DFT results

a single Co dopant replacing a host atom 3.0 Å under the Ru(101̄0) surface was studied in rev-vdW-DF2 (remark: its moment differs between functionals, so its structure may too; a lower magnetic state may have been missed), where its change in the slab's magnetic moment equals 0.0 μB.